hexagonal Ca5(PO4)3F (calcium fluoride phosphate) (#176), at 300 kelvin / r2SCAN / a-axis phonon thermal conductivity κph: 1.6 W/m-K / κL along b: 1.6 W/m-K / lattice part of the thermal conductivity along c: 1.7 W/m-K [measured: thermal conductivity 2.1 W/(m K) (ceramic), thermal conductivity 2.1 W/(m K) (along c)]
tetragonal CaMg8Ir4 (#139) / r2SCAN / Vzz(Ir): -44.1 ×10²¹ V/m² / asymmetry parameter of the electric field gradient at Ir: 0.09
monoclinic Bi2NiTcO6 (#14) / r2SCAN / Curie point temperature: 71 K / mean-field ordering temperature: 113 K / Curie–Weiss temperature: -144 K / magnon energy bandwidth: 36 meV / spin-wave stiffness coefficient: 196 meV Å² / exchange stiffness constant Aex: 0.64 pJ/m
hexagonal Sr3SbBO3 (#194), conduction electrons / HSE06 + SOC / peak thermoelectric power factor per relaxation time at room temperature: 14 ×10¹⁰ W/(m K² s) / peak thermoelectric power factor per relaxation time at 600 K: 37 ×10¹⁰ W/(m K² s) / peak thermoelectric power factor per relaxation time at 900 K: 54 ×10¹⁰ W/(m K² s)
brannerite-type cadmium metavanadate (#12), Mo(V), in the growth limit that most favours this defect / r2SCAN with HSE06 band edges (remark: further charges may be stable) / defect formation energy with EF halfway between the VBM and CBM: -0.57 eV
orthorhombic Cs2AgAu (#38), 197Au nuclear gamma resonance (NGR) spectrum / r2SCAN / quadrupole splitting ΔEQ of Au: 2.45 mm/s / Vzz(Au): 20.2 ×10²¹ V/m² / asymmetry parameter of the electric field gradient at Au: 0.95
trigonal Cs3Ca2HgF9 (#164) / r2SCAN / Vzz(Hg): -0.63 ×10²¹ V/m² / asymmetry parameter of the electric field gradient at Hg: 0.00 / Hg NQCC (absolute value): 5.93 MHz / highest nuclear quadrupole resonance frequency of mercury: 2.97 MHz
Si with an amorphous TiO2 overlayer / r2SCAN (remark: a learned potential made the glass; this method failed its lab check) / density ρ of the insulating film: 3.211 g/cm^3 / optical permittivity of the dielectric: 4.547
amorphous Si92La8 oxide / r2SCAN+U with HSE06's shift (remark: a learned potential made the glass) / theoretical band gap energy by the Tauc method: 6.846 eV / n at 633 nm: 1.521
trigonal CaTiIrO6 (#163) / r2SCAN + SOC / orbital moment of Ir with magnetisation in the [0.22 0 1] direction: -0.029 μB / orbital moment of O with magnetisation in the [0.22 0 1] direction: 0.013 μB / orbital moment of Ir with magnetisation in the [1 0 −0.06] direction: -0.014 μB / orbital moment of O with magnetisation in the [1 0 −0.06] direction: 0.011 μB
chalcopyrite zinc silicon phosphide, Si(i), in the growth limit that most favours this defect / r2SCAN with HSE06 band edges / formation energy at the VBM for charge state +4: 1.95 eV / formation energy at the VBM for charge state +3: 2.08 eV
monoclinic Sr2PtBi2 (#12) / r2SCAN+rVV10 / Vzz(Pt): 12.0 ×10²¹ V/m² / asymmetry parameter of the electric field gradient at Pt: 0.33